DFT results

Compound; System; Method; Result
gaseous Sn(allyl); name: (allyl)tin; ωB97M-V//ωB97X-D3(BJ); "Sn 5p character of the excess-electron orbital in the rearranged anion 98 %; r_rms of the excess-electron orbital (rearranged anion) 2.2 Å"
gaseous Sn(OH)(dmamp); name: (1-dimethylamino-2-methyl-2-propoxo)(hydroxo)tin; ωB97M-V//ωB97X-D3(BJ); "Sn 5p character of the excess-electron orbital in the rearranged anion 90 %; O 2p character of the excess-electron orbital in the rearranged anion 6 %; r_rms of the excess-electron orbital (rearranged anion) 2.2 Å"